We ran PBE+D2 on a sheet of GeSb2S4 (on the lattice of GeSb2Se4) (remark: doubtful) and found that its work function is 6.2 eV.

When CoNiSi₂ in Pmm2, orthorhombic (+3% shear deformation between [001] and [010]) is calculated with LDA, the magnetic moment per atom is 0.0 μB per atom.

When ordered Al₀.₂Sc₀.₈N in I4/m, tetragonal (ε = +1.5% along [001], all other strain components zero) is calculated with GGA-PBEsol, the calculated band-gap energy is 0.2 eV.

We ran GGA-PBEsol on AuInSn₂ in P4mm, tetragonal (ε_biax = +0.5% in the (001) plane) and found that its calculated band-gap energy is 0.0 eV.